Relaxed structures from a DFT study of the etch step (*Si)(*SiH)2Si(OCH3) + HF(g) → (*Si)(*SiH)SiF(OCH3) + *SiH2 (HF breaking the Si-Si chain bond) on Si(110), with one H on each top Si atom

They can include metastable forms, forms that only their symmetry keeps from distorting, and reference structures, such as a clean host or a free molecule. Many lattices were held, and may come from another functional. Learned potentials proposed many of the starting structures, and made any amorphous part.

A slab (1 C, 1 F, 27 H, 1 O and 60 Si atoms), relaxed in r2SCAN+rVV10 with the first 24 atoms held:
90
Lattice="11.531 0 0 0 10.8715 0 0 0 25" pbc="T T F"
H 0 0.874 6
H 3.844 0.874 6
H 7.687 0.874 6
H 1.922 3.203 6
H 5.766 3.203 6
H 9.609 3.203 6
H 0 6.309 6
H 3.844 6.309 6
H 7.687 6.309 6
H 1.922 8.639 6
H 5.766 8.639 6
H 9.609 8.639 6
Si 0 0 7.214
Si 3.844 0 7.214
Si 7.687 0 7.214
Si 1.922 4.077 7.214
Si 5.766 4.077 7.214
Si 9.609 4.077 7.214
Si 0 5.436 7.214
Si 3.844 5.436 7.214
Si 7.687 5.436 7.214
Si 1.922 9.513 7.214
Si 5.766 9.513 7.214
Si 9.609 9.513 7.214
Si 0 1.359 9.128
Si 3.843 1.358 9.128
Si 7.688 1.358 9.128
Si 1.922 2.717 9.128
Si 5.766 2.714 9.12
Si 9.609 2.717 9.128
Si 0.001 6.795 9.127
Si 3.843 6.797 9.125
Si 7.688 6.798 9.123
Si 1.922 8.155 9.127
Si 5.765 8.155 9.128
Si 9.611 8.154 9.127
Si 3.843 0 11.048
Si 7.689 0 11.049
Si 1.923 4.076 11.046
Si 5.764 4.084 11.026
Si 9.61 4.077 11.045
Si 0.001 5.433 11.043
Si 3.843 5.439 11.042
Si 7.688 5.436 11.037
Si 1.923 9.511 11.046
Si 5.766 9.515 11.046
Si 9.61 9.512 11.045
Si 0.001 10.87 11.046
Si 5.765 2.723 12.934
Si 7.682 6.802 12.949
Si 0.002 1.357 12.965
Si 3.845 1.361 12.967
Si 7.686 1.362 12.968
Si 1.923 2.718 12.966
Si 9.61 2.715 12.963
Si 0.002 6.788 12.962
Si 3.849 6.792 12.964
Si 1.923 8.148 12.963
Si 9.613 8.148 12.96
Si 5.763 8.162 12.968
Si 7.687 5.41 14.841
Si 1.928 4.084 14.876
Si 5.756 4.057 14.86
Si 9.619 4.082 14.874
Si 0.007 5.425 14.875
Si 3.846 5.433 14.882
Si 1.926 9.516 14.868
Si 5.767 9.53 14.88
Si 9.607 9.517 14.864
Si 0.002 10.854 14.869
Si 3.841 10.866 14.879
Si 7.692 10.867 14.878
H 7.743 6.328 16.037
H 3.816 0.855 16.097
H 7.721 0.852 16.1
H 11.529 0.852 16.084
O 5.769 2.932 16.072
H 1.922 3.21 16.088
H 9.603 3.216 16.092
H 0.002 6.299 16.088
H 3.831 6.318 16.085
H 1.925 8.647 16.083
H 9.606 8.644 16.078
H 5.767 8.652 16.09
H 6.579 6.508 17.217
C 5.923 3.246 17.454
H 6.924 3.649 17.651
H 5.181 3.98 17.784
F 6.001 6.516 17.948
H 5.796 2.321 18.019

A slab (1 C, 1 F, 27 H, 1 O and 60 Si atoms), relaxed in r2SCAN+rVV10 with the first 24 atoms held:
90
Lattice="11.531 0 0 0 10.8715 0 0 0 25" pbc="T T F"
H 0 0.874 6
H 3.844 0.874 6
H 7.687 0.874 6
H 1.922 3.203 6
H 5.766 3.203 6
H 9.609 3.203 6
H 0 6.309 6
H 3.844 6.309 6
H 7.687 6.309 6
H 1.922 8.639 6
H 5.766 8.639 6
H 9.609 8.639 6
Si 0 0 7.214
Si 3.844 0 7.214
Si 7.687 0 7.214
Si 1.922 4.077 7.214
Si 5.766 4.077 7.214
Si 9.609 4.077 7.214
Si 0 5.436 7.214
Si 3.844 5.436 7.214
Si 7.687 5.436 7.214
Si 1.922 9.513 7.214
Si 5.766 9.513 7.214
Si 9.609 9.513 7.214
Si 0.001 1.359 9.127
Si 3.843 1.358 9.128
Si 7.688 1.358 9.128
Si 1.922 2.717 9.127
Si 5.766 2.715 9.122
Si 9.609 2.717 9.127
Si 0 6.794 9.127
Si 3.843 6.797 9.125
Si 7.689 6.797 9.124
Si 1.921 8.154 9.127
Si 5.765 8.154 9.127
Si 9.611 8.153 9.127
Si 0.001 0.001 11.045
Si 3.842 0 11.048
Si 7.69 0 11.049
Si 1.922 4.074 11.046
Si 5.764 4.081 11.032
Si 9.609 4.075 11.046
Si 0 5.432 11.044
Si 3.842 5.435 11.039
Si 7.688 5.434 11.038
Si 1.921 9.512 11.044
Si 5.766 9.516 11.043
Si 9.611 9.513 11.044
Si 5.765 2.723 12.947
Si 0 1.358 12.966
Si 3.845 1.361 12.967
Si 7.686 1.361 12.968
Si 1.922 2.717 12.968
Si 9.609 2.717 12.966
Si 0 6.788 12.963
Si 3.843 6.793 12.956
Si 7.687 6.793 12.954
Si 1.92 8.149 12.959
Si 5.766 8.15 12.957
Si 9.611 8.148 12.958
Si 1.925 4.087 14.876
Si 5.767 4.073 14.863
Si 9.608 4.087 14.874
Si 0.001 5.424 14.875
Si 3.844 5.432 14.869
Si 7.688 5.432 14.866
Si 1.922 9.513 14.868
Si 5.766 9.538 14.853
Si 9.61 9.512 14.867
Si 0 10.855 14.871
Si 3.835 10.866 14.88
Si 7.697 10.866 14.881
H 7.704 0.849 16.104
H 3.828 0.851 16.101
H 11.529 0.853 16.087
O 5.768 2.984 16.11
H 1.927 3.215 16.09
H 9.602 3.214 16.088
H -0.001 6.301 16.085
H 3.815 6.327 16.067
H 7.715 6.327 16.064
H 1.923 8.641 16.082
H 9.61 8.64 16.081
H 5.766 8.661 16.075
H 5.765 7.374 17.249
C 5.897 3.391 17.472
H 6.898 3.795 17.663
H 5.159 4.158 17.733
F 5.767 6.775 17.96
H 5.74 2.51 18.097

A slab (1 C, 1 F, 27 H, 1 O and 60 Si atoms), relaxed in r2SCAN+rVV10 with the first 24 atoms held:
90
Lattice="11.531 0 0 0 10.8715 0 0 0 25" pbc="T T F"
H 0 0.874 6
H 3.844 0.874 6
H 7.687 0.874 6
H 1.922 3.203 6
H 5.766 3.203 6
H 9.609 3.203 6
H 0 6.309 6
H 3.844 6.309 6
H 7.687 6.309 6
H 1.922 8.639 6
H 5.766 8.639 6
H 9.609 8.639 6
Si 0 0 7.214
Si 3.844 0 7.214
Si 7.687 0 7.214
Si 1.922 4.077 7.214
Si 5.766 4.077 7.214
Si 9.609 4.077 7.214
Si 0 5.436 7.214
Si 3.844 5.436 7.214
Si 7.687 5.436 7.214
Si 1.922 9.513 7.214
Si 5.766 9.513 7.214
Si 9.609 9.513 7.214
Si 0.001 1.359 9.127
Si 3.843 1.358 9.128
Si 7.688 1.358 9.128
Si 1.922 2.717 9.127
Si 5.766 2.714 9.121
Si 9.61 2.717 9.127
Si 0 6.795 9.127
Si 3.843 6.797 9.125
Si 7.688 6.798 9.124
Si 1.921 8.154 9.127
Si 5.765 8.155 9.128
Si 9.611 8.154 9.127
Si 0.001 0 11.046
Si 3.843 0.001 11.048
Si 7.689 0.001 11.049
Si 1.923 4.075 11.046
Si 5.764 4.082 11.028
Si 9.61 4.076 11.046
Si 0.001 5.433 11.043
Si 3.843 5.437 11.041
Si 7.688 5.434 11.037
Si 1.922 9.512 11.046
Si 5.766 9.515 11.045
Si 9.61 9.513 11.044
Si 5.765 2.722 12.939
Si 7.683 6.802 12.947
Si 0.002 1.358 12.966
Si 3.845 1.359 12.969
Si 7.686 1.361 12.97
Si 1.924 2.718 12.966
Si 9.61 2.716 12.965
Si 0.001 6.789 12.961
Si 3.848 6.793 12.961
Si 1.923 8.148 12.961
Si 9.613 8.149 12.959
Si 5.763 8.161 12.966
Si 7.686 5.415 14.843
Si 1.926 4.085 14.875
Si 5.756 4.062 14.862
Si 9.616 4.084 14.875
Si 0.005 5.427 14.874
Si 3.844 5.435 14.879
Si 1.926 9.514 14.868
Si 5.768 9.528 14.878
Si 9.608 9.516 14.864
Si 0.002 10.853 14.869
Si 3.841 10.863 14.881
Si 7.693 10.865 14.88
H 7.741 6.333 16.039
H -0.001 0.852 16.084
H 3.817 0.852 16.1
H 7.72 0.851 16.101
O 5.771 2.949 16.085
H 1.922 3.212 16.088
H 9.598 3.219 16.093
H 0.003 6.302 16.085
H 3.829 6.323 16.08
H 1.921 8.641 16.081
H 5.767 8.648 16.087
H 9.61 8.642 16.077
H 6.56 6.532 17.213
C 5.874 3.289 17.466
H 6.842 3.757 17.682
H 5.079 3.979 17.767
F 5.985 6.545 17.946
H 5.791 2.365 18.039

A slab (1 C, 1 F, 27 H, 1 O and 60 Si atoms), relaxed in r2SCAN+rVV10 with the first 24 atoms held:
90
Lattice="11.531 0 0 0 10.8715 0 0 0 25" pbc="T T F"
H 0 0.874 6
H 3.844 0.874 6
H 7.687 0.874 6
H 1.922 3.203 6
H 5.766 3.203 6
H 9.609 3.203 6
H 0 6.309 6
H 3.844 6.309 6
H 7.687 6.309 6
H 1.922 8.639 6
H 5.766 8.639 6
H 9.609 8.639 6
Si 0 0 7.214
Si 3.844 0 7.214
Si 7.687 0 7.214
Si 1.922 4.077 7.214
Si 5.766 4.077 7.214
Si 9.609 4.077 7.214
Si 0 5.436 7.214
Si 3.844 5.436 7.214
Si 7.687 5.436 7.214
Si 1.922 9.513 7.214
Si 5.766 9.513 7.214
Si 9.609 9.513 7.214
Si 0 1.362 9.125
Si 3.844 1.361 9.123
Si 7.687 1.36 9.124
Si 1.923 2.718 9.127
Si 5.766 2.719 9.134
Si 9.608 2.718 9.127
Si 0 6.795 9.124
Si 3.845 6.795 9.126
Si 7.685 6.795 9.125
Si 1.922 8.152 9.125
Si 5.765 8.155 9.129
Si 9.609 8.152 9.125
Si 0 0.002 11.042
Si 3.843 0 11.037
Si 7.688 0 11.037
Si 1.924 4.078 11.044
Si 9.607 4.078 11.043
Si 0 5.429 11.036
Si 3.847 5.437 11.044
Si 7.683 5.437 11.043
Si 1.921 9.513 11.04
Si 5.765 9.516 11.047
Si 9.61 9.513 11.039
Si 5.765 4.075 11.064
Si 7.678 6.81 12.949
Si 9.615 8.145 12.95
Si 0 1.36 12.961
Si 3.835 1.351 12.958
Si 7.695 1.35 12.958
Si 1.922 2.718 12.962
Si 5.765 2.7 12.99
Si 9.608 2.718 12.961
Si -0.001 6.783 12.952
Si 3.852 6.81 12.95
Si 1.916 8.145 12.95
Si 5.765 8.184 12.985
Si 1.924 4.088 14.869
Si 5.765 4.095 14.891
Si 9.605 4.088 14.869
Si -0.001 5.424 14.868
Si 3.838 5.445 14.858
Si 7.693 5.445 14.855
Si 1.915 9.504 14.857
Si 9.617 9.505 14.856
Si 5.766 9.557 14.908
Si 0 10.853 14.862
Si 3.816 10.863 14.867
Si 7.715 10.863 14.867
H 3.721 0.894 16.047
H 7.81 0.895 16.046
H 0 0.847 16.08
H 1.934 3.223 16.088
H 9.595 3.222 16.087
H 3.821 6.333 16.062
H 7.711 6.335 16.058
H 11.529 6.303 16.077
H 1.911 8.634 16.071
H 9.622 8.634 16.071
H 5.766 8.668 16.107
O 5.767 3.182 16.315
H 5.765 1.637 16.925
F 5.765 0.886 17.506
C 5.761 3.911 17.56
H 4.85 4.51 17.647
H 6.634 4.567 17.622
H 5.796 3.182 18.369

A slab (1 C, 1 F, 27 H, 1 O and 60 Si atoms), relaxed in r2SCAN+rVV10 with the first 24 atoms held:
90
Lattice="11.531 0 0 0 10.8715 0 0 0 25" pbc="T T F"
H 0 0.874 6
H 3.844 0.874 6
H 7.687 0.874 6
H 1.922 3.203 6
H 5.766 3.203 6
H 9.609 3.203 6
H 0 6.309 6
H 3.844 6.309 6
H 7.687 6.309 6
H 1.922 8.639 6
H 5.766 8.639 6
H 9.609 8.639 6
Si 0 0 7.214
Si 3.844 0 7.214
Si 7.687 0 7.214
Si 1.922 4.077 7.214
Si 5.766 4.077 7.214
Si 9.609 4.077 7.214
Si 0 5.436 7.214
Si 3.844 5.436 7.214
Si 7.687 5.436 7.214
Si 1.922 9.513 7.214
Si 5.766 9.513 7.214
Si 9.609 9.513 7.214
Si 0 1.359 9.126
Si 3.845 1.359 9.127
Si 7.687 1.359 9.127
Si 1.922 2.715 9.124
Si 5.766 2.718 9.129
Si 9.609 2.716 9.125
Si 0 6.797 9.124
Si 3.844 6.796 9.126
Si 7.686 6.796 9.126
Si 1.922 8.154 9.127
Si 5.765 8.154 9.127
Si 9.608 8.154 9.126
Si 3.845 0.002 11.046
Si 7.686 0.002 11.047
Si 1.921 4.076 11.039
Si 5.767 4.079 11.049
Si 9.609 4.076 11.039
Si -0.001 5.434 11.037
Si 3.844 5.432 11.042
Si 7.688 5.436 11.043
Si 1.924 9.514 11.043
Si 5.766 9.512 11.046
Si 9.607 9.514 11.042
Si 0 10.869 11.043
Si 11.53 6.8 12.947
Si 3.843 1.36 12.966
Si 7.69 1.359 12.969
Si 11.527 1.358 12.96
Si 1.918 2.715 12.953
Si 5.766 2.718 12.972
Si 9.609 2.722 12.958
Si 3.846 6.793 12.957
Si 7.687 6.793 12.961
Si 1.922 8.152 12.958
Si 5.767 8.153 12.966
Si 9.608 8.154 12.957
Si 1.898 4.092 14.851
Si 5.765 4.095 14.884
Si 9.618 4.083 14.869
Si 3.828 5.428 14.872
Si 7.697 5.43 14.877
Si 11.52 5.443 14.855
Si 1.918 9.517 14.866
Si 5.766 9.523 14.874
Si 9.61 9.516 14.867
Si 3.839 10.858 14.87
Si 7.691 10.858 14.875
Si 11.529 10.86 14.868
H 7.708 0.842 16.096
H 0.003 0.858 16.083
H 3.822 0.852 16.087
H 1.869 3.213 16.061
H 9.652 3.206 16.072
H 0.001 6.312 16.07
H 3.812 6.307 16.082
H 7.696 6.306 16.088
H 1.917 8.644 16.079
H 5.763 8.65 16.087
H 9.614 8.641 16.079
O 5.804 3.101 16.249
H 7.186 2.857 17.099
H 3.904 3.402 17.071
C 4.944 3.292 17.387
F 7.848 2.802 17.778
H 5.038 2.407 18.015
H 5.256 4.173 17.956

A slab (1 C, 1 F, 27 H, 1 O and 60 Si atoms), relaxed in r2SCAN+rVV10 with the first 24 atoms held:
90
Lattice="11.531 0 0 0 10.8715 0 0 0 25" pbc="T T F"
H 0 0.874 6
H 3.844 0.874 6
H 7.687 0.874 6
H 1.922 3.203 6
H 5.766 3.203 6
H 9.609 3.203 6
H 0 6.309 6
H 3.844 6.309 6
H 7.687 6.309 6
H 1.922 8.639 6
H 5.766 8.639 6
H 9.609 8.639 6
Si 0 0 7.214
Si 3.844 0 7.214
Si 7.687 0 7.214
Si 1.922 4.077 7.214
Si 5.766 4.077 7.214
Si 9.609 4.077 7.214
Si 0 5.436 7.214
Si 3.844 5.436 7.214
Si 7.687 5.436 7.214
Si 1.922 9.513 7.214
Si 5.766 9.513 7.214
Si 9.609 9.513 7.214
Si 0.017 1.376 9.112
Si 3.847 1.362 9.136
Si 7.677 1.365 9.123
Si 1.934 2.726 9.124
Si 9.607 2.706 9.117
Si 3.846 6.784 9.137
Si 7.678 6.791 9.12
Si 11.528 6.791 9.121
Si 1.922 8.142 9.118
Si 5.759 8.155 9.126
Si 9.606 8.152 9.122
Si 5.766 2.731 9.159
Si 0.027 0.031 11.025
Si 7.673 0.016 11.043
Si 9.601 4.057 11.032
Si 7.692 5.429 11.034
Si 11.522 5.406 11.019
Si 1.922 9.5 11.028
Si 5.749 9.527 11.034
Si 9.631 9.584 10.985
Si 3.824 0.002 11.058
Si 1.924 4.06 11.058
Si 5.763 4.058 11.129
Si 3.848 5.414 11.058
Si 7.786 6.939 12.821
Si 11.517 6.791 12.899
Si 1.929 8.085 12.903
Si 5.784 8.154 12.93
Si 9.684 8.257 12.884
Si 3.798 1.293 13.031
Si 7.668 1.342 12.991
Si 11.522 1.362 12.969
Si 1.913 2.718 12.996
Si 9.586 2.709 12.962
Si 3.882 6.759 12.976
Si 5.717 2.658 13.066
H 6.532 4.973 14.306
Si 7.816 5.634 14.708
Si 9.579 4.12 14.837
Si 11.482 5.47 14.825
Si 1.866 9.393 14.814
Si 1.857 4.134 14.878
Si 3.801 5.453 14.94
Si 5.765 9.464 14.866
Si 9.613 9.525 14.857
Si 3.781 10.701 14.894
Si 0.017 10.835 14.858
Si 7.67 10.833 14.887
Si 5.348 3.687 15.182
O 4.434 2.56 15.972
H 7.573 6.383 15.969
H 11.464 6.353 16.031
H 1.812 8.518 16.025
H 9.628 8.587 16.021
H 0.083 0.818 16.083
H 7.663 0.836 16.1
H 1.755 3.29 16.103
H 9.512 3.317 16.092
H 3.755 6.375 16.117
H 5.802 8.56 16.056
H 3.647 0.433 16.238
F 6.551 3.804 16.275
C 4.188 2.677 17.37
H 3.375 1.995 17.629
H 3.885 3.698 17.638
H 5.083 2.413 17.939

A slab (1 C, 1 F, 27 H, 1 O and 60 Si atoms), relaxed in r2SCAN+rVV10 with the first 24 atoms held:
90
Lattice="11.531 0 0 0 10.8715 0 0 0 25" pbc="T T F"
H 0 0.874 6
H 3.844 0.874 6
H 7.687 0.874 6
H 1.922 3.203 6
H 5.766 3.203 6
H 9.609 3.203 6
H 0 6.309 6
H 3.844 6.309 6
H 7.687 6.309 6
H 1.922 8.639 6
H 5.766 8.639 6
H 9.609 8.639 6
Si 0 0 7.214
Si 3.844 0 7.214
Si 7.687 0 7.214
Si 1.922 4.077 7.214
Si 5.766 4.077 7.214
Si 9.609 4.077 7.214
Si 0 5.436 7.214
Si 3.844 5.436 7.214
Si 7.687 5.436 7.214
Si 1.922 9.513 7.214
Si 5.766 9.513 7.214
Si 9.609 9.513 7.214
Si 0.018 1.376 9.112
Si 3.848 1.362 9.136
Si 7.678 1.365 9.123
Si 1.934 2.726 9.124
Si 9.608 2.706 9.117
Si 3.847 6.784 9.137
Si 7.678 6.791 9.12
Si 11.528 6.791 9.121
Si 1.922 8.143 9.118
Si 5.759 8.155 9.126
Si 9.606 8.153 9.122
Si 5.766 2.732 9.159
Si 0.027 0.032 11.025
Si 7.673 0.017 11.044
Si 9.601 4.057 11.033
Si 7.693 5.428 11.033
Si 11.523 5.406 11.019
Si 1.922 9.5 11.028
Si 5.75 9.528 11.033
Si 9.632 9.585 10.986
Si 3.824 0.002 11.058
Si 1.925 4.06 11.058
Si 5.763 4.058 11.131
Si 3.849 5.414 11.058
Si 7.787 6.94 12.819
Si 11.519 6.791 12.899
Si 1.93 8.085 12.903
Si 5.785 8.154 12.929
Si 9.686 8.257 12.883
Si 3.799 1.294 13.031
Si 7.668 1.342 12.992
Si 11.523 1.361 12.969
Si 1.913 2.717 12.996
Si 9.587 2.709 12.962
Si 3.883 6.759 12.976
Si 5.718 2.658 13.069
H 6.534 4.973 14.303
Si 7.818 5.635 14.706
Si 9.581 4.12 14.836
Si 11.484 5.47 14.825
Si 1.868 9.393 14.815
Si 1.859 4.134 14.877
Si 3.803 5.454 14.941
Si 5.766 9.462 14.866
Si 9.614 9.524 14.857
Si 3.782 10.702 14.894
Si 0.018 10.835 14.858
Si 7.671 10.832 14.887
Si 5.352 3.688 15.186
O 4.442 2.562 15.982
H 7.575 6.384 15.965
H 11.468 6.353 16.031
H 1.814 8.518 16.025
H 9.629 8.585 16.02
H 0.084 0.817 16.084
H 7.665 0.834 16.1
H 1.759 3.288 16.101
H 9.513 3.318 16.092
H 3.756 6.373 16.12
H 5.802 8.556 16.054
H 3.65 0.438 16.235
F 6.558 3.809 16.275
C 4.188 2.686 17.377
H 3.384 1.994 17.639
H 3.868 3.704 17.635
H 5.084 2.44 17.953

A slab (1 C, 1 F, 27 H, 1 O and 60 Si atoms), relaxed in r2SCAN+rVV10 with the first 24 atoms held:
90
Lattice="11.531 0 0 0 10.8715 0 0 0 25" pbc="T T F"
H 0 0.874 6
H 3.844 0.874 6
H 7.687 0.874 6
H 1.922 3.203 6
H 5.766 3.203 6
H 9.609 3.203 6
H 0 6.31 6
H 3.844 6.31 6
H 7.687 6.31 6
H 1.922 8.639 6
H 5.766 8.639 6
H 9.609 8.639 6
Si 0 0 7.214
Si 3.844 0 7.214
Si 7.687 0 7.214
Si 1.922 4.077 7.214
Si 5.766 4.077 7.214
Si 9.609 4.077 7.214
Si 0 5.436 7.214
Si 3.844 5.436 7.214
Si 7.687 5.436 7.214
Si 1.922 9.513 7.214
Si 5.766 9.513 7.214
Si 9.609 9.513 7.214
Si 3.846 1.362 9.123
Si 7.687 1.358 9.133
Si 11.522 1.371 9.118
Si 1.924 2.714 9.127
Si 5.764 2.72 9.135
Si 9.602 2.723 9.124
Si 0.007 6.789 9.122
Si 3.848 6.789 9.139
Si 7.685 6.798 9.128
Si 9.618 8.144 9.115
Si 1.923 8.154 9.128
Si 5.763 8.154 9.126
Si 3.839 0.008 11.04
Si 11.516 0.033 11.041
Si 1.932 4.066 11.047
Si 9.603 4.079 11.042
Si 0.012 5.417 11.029
Si 7.682 5.432 11.043
Si 5.763 9.521 11.036
Si 9.619 9.497 11.028
Si 1.899 9.552 11.018
Si 7.704 10.846 11.038
Si 5.774 4.07 11.069
Si 3.842 5.429 11.069
Si 5.816 2.628 12.937
Si 0.018 6.786 12.925
Si 3.803 6.857 12.937
Si 9.613 8.089 12.908
Si 1.89 8.219 12.933
Si 5.744 8.165 12.946
Si 3.851 1.35 12.972
Si 7.74 1.276 12.988
Si 0.006 1.416 12.955
Si 9.593 2.731 12.965
Si 1.957 2.755 12.998
Si 7.645 6.782 12.962
Si 11.491 0.024 14.826
Si 11.493 5.437 14.836
Si 9.666 9.421 14.802
Si 1.913 4.145 14.905
Si 9.573 4.125 14.855
Si 7.619 5.451 14.903
Si 5.76 9.489 14.876
Si 1.892 9.597 14.853
Si 7.748 10.724 14.884
Si 3.859 10.867 14.884
Si 6.148 3.609 15.029
Si 3.399 5.957 15.058
H 2.562 6.988 15.721
F 4.742 3.633 15.825
H 4.636 5.931 15.874
O 6.992 2.554 15.957
H 11.48 6.323 16.04
H 9.732 8.565 16.026
H 3.871 0.876 16.09
H 11.423 0.858 16.066
H 1.91 3.295 16.131
H 9.652 3.271 16.076
H 7.639 6.322 16.117
H 5.723 8.588 16.069
H 1.804 8.803 16.109
H 7.913 0.491 16.209
C 7.145 2.757 17.358
H 7.603 3.731 17.569
H 7.803 1.972 17.737
H 6.177 2.695 17.864
